Calculated properties

| Crystal | Case | Method | Remark | Oxygen partial atomic charge (IAO scheme, ground state) [e] |
|---|---|---|---|---|
| monoclinic HfO₂(001) slab supported on non-crystalline SiO₂ | O atom (bonded to 2 Si at 1.62 to 1.66 Å with an angle of 118°; 5.2 Å from the defect's centre; 1.2 Å into the amorphous SiO2 from the interface) at an O vacancy (charge -1; spin moment 1 μB; 2.5 Å into the monoclinic HfO2 from the interface) in a stack | DFT-HSE06 | one small model of the interface | -0.93 |